Simulation summary

Calculations on a neutral Ni-site vacancy (VNi) in RuNi₃Si₈ in Pm3̄m (relative to the pure elements, supercell of 24 atoms) with MACE-MPA-0 (machine-learned potential) yield a formation energy of 2.2 eV.